[RPBE on rescaled r²SCAN geometries] orthorhombic nickel silicide NiSi [Pnma, No. 62], freestanding 1.28 nm (100) film, slab of 20 atomic layers cleaved to leave Si 0.87 Å above the underlying Ni plane on each face, upper face carrying an ordered array of 5.4 H adatoms per nm² (remark: this method missed its lab check on elements' work functions): average work function of the top and bottom surfaces = 4.75 eV
[r2SCAN meta-GGA] tetragonal HfO₂ (P42/nmc) whose cation sites are 3.12% Al and 3.12% Sc and whose O sites are 1.56% vacant for charge compensation, fully relaxed, single Hf₃₀AlScO₆₃ SQS (remark: the same calculation in r2SCAN+rVV10 missed its lab check; the tetragonal cell is distorted, and is tetragonal only on average): ⟨ε^S⟩, static relative permittivity = 29.7, smallest eigenvalue of the static ε_r tensor at zero strain change = 19.7, intermediate principal component of the static permittivity tensor (clamped) = 30.7, maximum principal value of the clamped static dielectric tensor (constant strain) = 38.6